First-principles data

1. LaTlS$_{2}$ [No. 166]: PBEsol lowest optical phonon frequency at Γ (imaginary shown as negative) 44.58 1/cm